Computed values

We ran DFT-LDA on ordered Hf0.5Ti0.5O2(010) surface (No. 18) (10.1 Å thin film) and found that its IP is 7.1 eV.
We ran PBE0@PBE on Ge5Si(100) surface (No. 119) (d_slab = 8.1 Å, hydrogen termination) and found that its IP is 5.2 eV.
When a freestanding sheet of ordered PtSTe0.75Se0.25 is calculated with GGA-PBEsol (remark: doubtful), the IP is 6.2 eV.
We ran GGA-PBEsol on SiGe2N4(010) surface (No. 11) (4.5 Å thin film) and found that its IP is 6.1 eV.
We ran RPBE on a (010)-oriented surface of yttrium tantalate (YTaO4) (No. 14) (7.4 Å thin film) and found that its IP is 7.3 eV.
When the (100) surface of SiGe (Pmma) (5.9 Å film, hydrogen-capped) is calculated with GGA-PBE, the IP is 4.8 eV.
When a freestanding sheet of cadmium chloride (CdCl2) (No. 166) (4-layer) is calculated with DFT-LDA, the IP is 8.1 eV.
We ran RPBE on the (010) surface of GeSi3 (P21/m) (3.9 Å film, hydrogen-capped) and found that its IP is 5.5 eV.
When TiO2 (anatase, I41/amd) is measured, the ionisation energy is 7.3 eV (valence band maximum relative to vacuum). We ran GGA-PBEsol on a (110)-oriented surface of anatase (titanium dioxide) (8.0 Å thin film) and found that its IP is 7.0 eV.
When the (11-20) surface of Ba2Li2CS (P-6m2) (6.2 Å film) is calculated with GGA-PBEsol, the IP is 2.5 eV.
We ran HSE on the neutral Sb vacancy (site 3 of 3) in a sheet of ScSb3Se2Te4 (20-atom supercell) (remark: doubtful) and found that its IP is 5.4 eV.
When CuPt-ordered In0.5Ga0.5As(11-20) surface (8.3 Å thin film) is calculated with GGA-PBEsol, the IP is 5.0 eV.